Calculated properties

gaseous (CF3)2C=CH2, name: hexafluoroisobutene by binary-encounter-Bethe (BEB) theory on Hartree-Fock orbitals with an ωB97M-V threshold (remark: not checked against measurements) -> electron impact energy at maximum σ_ion 116 eV
gaseous Et2S2, name: diethyl disulfide by binary-encounter-Bethe (BEB) theory on Hartree-Fock orbitals with an ωB97M-V threshold (remark: not checked against measurements) -> electron impact energy at maximum σ_ion 69 eV
gaseous N2H, name: diazenyl radical by binary-encounter-Bethe (BEB) theory on Hartree-Fock orbitals with an ωB97M-V threshold (remark: not checked against measurements) -> electron impact energy at maximum σ_ion 90 eV
gaseous CHF2CN, name: difluoroacetonitrile by binary-encounter-Bethe (BEB) theory on Hartree-Fock orbitals with an ωB97M-V threshold (remark: not checked against measurements) -> electron impact energy at maximum σ_ion 104 eV
gaseous O3, name: ozone by binary-encounter-Bethe (BEB) theory on Hartree-Fock orbitals with an ωB97M-V threshold (remark: not checked against measurements; its ionization threshold is unsure; spin-contaminated) -> electron impact energy at maximum σ_ion 112 eV
gaseous Hdmpd, name: 2,4-dimethyl-1,3-pentadiene by binary-encounter-Bethe (BEB) theory on Hartree-Fock orbitals with an ωB97M-V threshold (remark: not checked against measurements) -> electron impact energy at maximum σ_ion 74 eV
gaseous SiOCl2, name: dichlorooxosilicon by binary-encounter-Bethe (BEB) theory on Hartree-Fock orbitals with an ωB97M-V threshold (remark: not checked against measurements) -> electron impact energy at maximum σ_ion 78 eV
gaseous Hdmae, name: 2-dimethylaminoethanol by binary-encounter-Bethe (BEB) theory on Hartree-Fock orbitals with an ωB97M-V threshold (remark: not checked against measurements) -> electron impact energy at maximum σ_ion 82 eV
gaseous OH, name: hydroxyl radical by binary-encounter-Bethe (BEB) theory on Hartree-Fock orbitals with an ωB97M-V threshold (remark: not checked against measurements) -> electron impact energy at maximum σ_ion 102 eV
gaseous CF3CH2CH3, name: 1,1,1-trifluoropropane by binary-encounter-Bethe (BEB) theory on Hartree-Fock orbitals with an ωB97M-V threshold (remark: not checked against measurements) -> electron impact energy at maximum σ_ion 100 eV
gaseous SiF3Cl, name: chlorotrifluorosilane by binary-encounter-Bethe (BEB) theory on Hartree-Fock orbitals with an ωB97M-V threshold (remark: not checked against measurements) -> electron impact energy at maximum σ_ion 100 eV
gaseous CH2SiMe3, name: trimethylsilylmethyl radical by binary-encounter-Bethe (BEB) theory on Hartree-Fock orbitals with an ωB97M-V threshold (remark: not checked against measurements) -> electron impact energy at maximum σ_ion 71 eV
gaseous CF3CHF, name: 1,2,2,2-tetrafluoroethyl radical by binary-encounter-Bethe (BEB) theory on Hartree-Fock orbitals with an ωB97M-V threshold (remark: not checked against measurements) -> electron impact energy at maximum σ_ion 120 eV
gaseous HNEtMe, name: ethylmethylamine by binary-encounter-Bethe (BEB) theory on Hartree-Fock orbitals with an ωB97M-V threshold (remark: not checked against measurements) -> electron impact energy at maximum σ_ion 76 eV
gaseous 1-C6H12, name: 1-hexene by binary-encounter-Bethe (BEB) theory on Hartree-Fock orbitals with an ωB97M-V threshold (remark: not checked against measurements) -> electron impact energy at maximum σ_ion 75 eV
gaseous C2F6, name: hexafluoroethane by binary-encounter-Bethe (BEB) theory on Hartree-Fock orbitals with an ωB97M-V threshold (remark: not checked against measurements; its ionization threshold is unsure) -> electron impact energy at maximum σ_ion 130 eV